[rev-vdW-DF2 with HSE06 band edges] zinc-blende ZnS in F-43m, Ba on Zn's site, with the pure elements as reservoirs (remark: not converged with the cell's size; not checked against measurements): defect formation energy at mid-gap = -0.41 eV, preferred defect charge q with the electron chemical potential at mid-gap = 0.00 e
[hybrid DFT (HSE06)] ordered AlSb0.5As0.5 in P-4m2, Ta interstitial (Ta(i)), ordered structure, atoms exchanged with the bulk elements (remark: a lower state may be missing; a hybrid suits this metal reservoir poorly; not checked against measurements): defect formation energy at mid-gap = 2.81 eV, preferred defect charge q with the electron chemical potential at mid-gap = 2 e, formation energy in the +2 charge state with the Fermi level at the valence band maximum = 1.47 eV, formation energy in the +1 charge state with the Fermi level at the valence band maximum = 2.22 eV, formation energy in the 0 charge state with the Fermi level at the valence band maximum = 3.40 eV
[hybrid DFT (HSE06)] ordered Sc0.125Al0.875N in Cm, Gd dopant on an Al site (Gd(Al)), alloy with ordered site occupancy, 2a crystallographic site with 4 adjacent nitrogen atoms, 1.91 Å away on average, μ_i set to the energy per atom of each pure element (remark: the guest's 4f shell is frozen; not checked against measurements): defect formation energy at mid-gap = 1.33 eV, preferred defect charge q with the electron chemical potential at mid-gap = 0.00 e, formation energy in the 0 charge state with the Fermi level at the valence band maximum = 1.33 eV
[hybrid DFT (HSE06)] YAG garnet, Cu dopant on an Al site (Cu(Al)), substitutional 16a site bonded to 6 O, mean bond length at the site 1.92 Å, atoms exchanged with the pure elemental phases (remark: not checked against measurements): defect formation energy at mid-gap = 6.81 eV, preferred defect charge q with the electron chemical potential at mid-gap = -1 e, formation energy in the +2 charge state with the Fermi level at the valence band maximum = 7.14 eV, formation energy in the +1 charge state with the Fermi level at the valence band maximum = 7.14 eV, formation energy in the 0 charge state with the Fermi level at the valence band maximum = 7.48 eV, formation energy in the -1 charge state with the Fermi level at the valence band maximum = 9.95 eV
[hybrid DFT (HSE06)] Zn4SeS3 in P-43m, Br on Se's site, an ordered alloy, with the pure elements as reservoirs (remark: not checked against measurements): defect formation energy at mid-gap = 0.31 eV, preferred defect charge q with the electron chemical potential at mid-gap = 1 e, formation energy in the +1 charge state with the Fermi level at the valence band maximum = -1.21 eV
[r²SCAN with HSE06 band edges] ordered In0.25Al0.75P in P-43m, Nb dopant on an In site (Nb(In)), ordered structure, atoms exchanged with the bulk elements (remark: not checked against measurements): defect formation energy at mid-gap = 1.27 eV, preferred defect charge q with the electron chemical potential at mid-gap = 0.00 e
[hybrid DFT (HSE06)] luzonite Ga0.75Al0.25As, C dopant on an As site (C(As)), ordered structure, atoms exchanged with the bulk elements (remark: not checked against measurements): defect formation energy at mid-gap = 2.34 eV, preferred defect charge q with the electron chemical potential at mid-gap = -1 e, formation energy in the -1 charge state with the Fermi level at the valence band maximum = 3.18 eV
[hybrid DFT (HSE06)] GaAl3P4 in P-43m, Ge on Ga's site, an ordered alloy, with the pure elements as reservoirs (remark: not checked against measurements): defect formation energy at mid-gap = 1.00 eV, preferred defect charge q with the electron chemical potential at mid-gap = 1 e, formation energy in the +1 charge state with the Fermi level at the valence band maximum = -0.15 eV, formation energy in the 0 charge state with the Fermi level at the valence band maximum = 1.98 eV
[rev-vdW-DF2 with HSE06 band edges] InAlP2 in P-4m2, B on In's site, with the pure elements as reservoirs (remark: not checked against measurements): defect formation energy at mid-gap = 0.96 eV, preferred defect charge q with the electron chemical potential at mid-gap = 0.00 e
[r²SCAN+rVV10 with HSE06 band edges] galena (PbS) in Fm-3m, Y on Pb's site, with the pure elements as reservoirs (remark: not checked against measurements): defect formation energy at mid-gap = -4.30 eV, preferred defect charge q with the electron chemical potential at mid-gap = 1 e
[hybrid DFT (HSE06)] paraguanajuatite (bismuth selenide), Ta dopant on a Bi site (Ta(Bi)), Δμ_i = 0 for all elements, relative to the elemental phases (remark: a hybrid suits this metal reservoir poorly; not checked against measurements): defect formation energy at mid-gap = -1.37 eV, preferred defect charge q with the electron chemical potential at mid-gap = 2 e, formation energy in the +2 charge state with the Fermi level at the valence band maximum = -2.21 eV
[rev-vdW-DF2 with HSE06 band edges] cubic lanthanum oxide, Pt dopant on a La site (Pt(La)), at the 24d position, 6 × O at ⟨d⟩ = 2.45 Å, all Δμ = 0 relative to the elements (remark: not checked against measurements): defect formation energy at mid-gap = 8.84 eV, preferred defect charge q with the electron chemical potential at mid-gap = -1 e
[rev-vdW-DF2 with HSE06 band edges] Aurivillius-phase strontium bismuth tantalate in Cmc21, Li dopant on a Bi site (Li(Bi)), Δμ_i = 0 for all elements, relative to the elemental phases (remark: not checked against measurements): defect formation energy at mid-gap = 0.38 eV, preferred defect charge q with the electron chemical potential at mid-gap = -2 e
[hybrid DFT (HSE06)] ordered Ga0.875Al0.125As in F-43m, Rh dopant on an Al site (Rh(Al)), ordered structure, atoms exchanged with the bulk elements (remark: a lower state may be missing; a hybrid suits this metal reservoir poorly; not checked against measurements): defect formation energy at mid-gap = 2.17 eV, preferred defect charge q with the electron chemical potential at mid-gap = 0.00 e, formation energy in the +1 charge state with the Fermi level at the valence band maximum = 1.67 eV, formation energy in the 0 charge state with the Fermi level at the valence band maximum = 2.17 eV
[r²SCAN+rVV10 with HSE06 band edges] ordered Mg0.75Cd0.25Te in P-43m, P dopant on a Te site (P(Te)), ordered structure, atoms exchanged with the bulk elements (remark: not checked against measurements): defect formation energy at mid-gap = 1.43 eV, preferred defect charge q with the electron chemical potential at mid-gap = -1 e
[hybrid DFT (HSE06)] ordered Mg0.5Zn0.5Se in P-4m2, Na dopant on a Zn site (Na(Zn)), ordered structure, atoms exchanged with the bulk elements (remark: a lower state may be missing; not checked against measurements): defect formation energy at mid-gap = 0.53 eV, preferred defect charge q with the electron chemical potential at mid-gap = -1 e, formation energy in the -1 charge state with the Fermi level at the valence band maximum = 2.00 eV
[hybrid DFT (HSE06)] ferroelectric LiTaO3 in R3c, Sc on Ta's site, with the pure elements as reservoirs (remark: a hybrid suits this metal reservoir poorly; not checked against measurements): defect formation energy at mid-gap = 1.12 eV, preferred defect charge q with the electron chemical potential at mid-gap = -2 e, formation energy in the -2 charge state with the Fermi level at the valence band maximum = 6.55 eV
[rev-vdW-DF2 with HSE06 band edges] monoclinic As2Se3 in P21/c, Re on As's site, on the 4e site with 3 Se neighbours at a mean 2.43 Å, with the pure elements as reservoirs (remark: a lower state may be missing; not checked against measurements): defect formation energy at mid-gap = 2.09 eV, preferred defect charge q with the electron chemical potential at mid-gap = 0.00 e
[rev-vdW-DF2 with HSE06 band edges] Ge4SeS3 in P-1, interstitial Mg, an ordered alloy, with the pure elements as reservoirs (remark: a lower state may be missing; the guest may have taken a host atom's site; not checked against measurements): defect formation energy at mid-gap = 0.08 eV, preferred defect charge q with the electron chemical potential at mid-gap = 0.00 e
[hybrid DFT (HSE06)] Al4Sb3As in P-43m, Pt on Al's site, an ordered alloy, with the pure elements as reservoirs (remark: a hybrid suits this metal reservoir poorly; not checked against measurements): defect formation energy at mid-gap = 1.47 eV, preferred defect charge q with the electron chemical potential at mid-gap = 0.00 e, formation energy in the +1 charge state with the Fermi level at the valence band maximum = 1.12 eV, formation energy in the 0 charge state with the Fermi level at the valence band maximum = 1.47 eV, formation energy in the -1 charge state with the Fermi level at the valence band maximum = 2.21 eV, formation energy in the -2 charge state with the Fermi level at the valence band maximum = 3.61 eV
[rev-vdW-DF2 with HSE06 band edges] rock-salt PbSe in Fm-3m, Zr on Pb's site, with the pure elements as reservoirs (remark: not checked against measurements): defect formation energy at mid-gap = -2.09 eV, preferred defect charge q with the electron chemical potential at mid-gap = 2 e
[rev-vdW-DF2 with HSE06 band edges] ordered Hf0.5Zr0.5O2 in P-1, Sc dopant on a Zr site (Sc(Zr)), ordered structure, atoms exchanged with the bulk elements (remark: not checked against measurements): defect formation energy at mid-gap = 0.69 eV, preferred defect charge q with the electron chemical potential at mid-gap = -1 e
[r²SCAN with HSE06 band edges] Al7BN8 in Cm, Be on Al's site, an ordered alloy, on the 4b site with 4 N neighbours at a mean 1.90 Å, with the pure elements as reservoirs (remark: not checked against measurements): defect formation energy at mid-gap = 1.70 eV, preferred defect charge q with the electron chemical potential at mid-gap = -1 e
[hybrid DFT (HSE06)] cuprous oxide in Pn-3m, vanadium dopant on a Cu site, Δμ_i = 0 for all elements, relative to the elemental phases (remark: a hybrid suits this metal reservoir poorly; not checked against measurements): defect formation energy at mid-gap = -0.75 eV, preferred defect charge q with the electron chemical potential at mid-gap = 1 e, formation energy in the +1 charge state with the Fermi level at the valence band maximum = -1.77 eV, formation energy in the 0 charge state with the Fermi level at the valence band maximum = -0.68 eV